WC run on Li2PtIn (space group F-43m) finished: mean atomic volume = 16 Å3/atom
PBEsol run on orthorhombic ordered W0.5Mo0.5IrCo2 (space group Amm2, #38) finished: distance from iridium to the furthest atom in its first coordination sphere = 2.696 Å
HSE06 run on alpha-NiMoO4 (space group C2/m, #12), ε_biax = +1.6% in the (001) plane finished: distance from nickel to the furthest atom in its first coordination sphere = 2.135 Å, lattice strain perpendicular to the (001) planes = -1.312 %
BEEF-vdW run on hexagonal sodium calcium lutetium hydride (NaCaLuH6) (space group P-6, #174), ε_biax = +0.8% in the (11-20) plane finished: mean atomic volume = 11 Å3/atom
HSE06+D3(BJ) run on monoclinic C6 N6 S3 (space group P21, #4) finished: theoretical VBM–CBM gap = 1.9 eV
PET-OMat-S (machine-learned potential) run on orthorhombic intermetallic TiTaIrNi5 (space group Pmm2, #25), ε_biax = -0.5% in the (010) plane finished: strain energy = 0.688 meV/atom, ⟨σ∥⟩ (tension positive) = -1.753 GPa
vdW-DF2 run on tetragonal barium platinum palladium antimonide (Ba2Pt2Pd2Sb3) (space group I-4m2, #119) finished: mean atomic volume = 29 Å3/atom
r²SCAN run on orthorhombic strontium bismuth tantalum oxide (Sr2BiTaO6) (space group Amm2, #38) (remark: doubtful) finished: direction-averaged hole mass mh (harmonic mean) = 1.735 m_e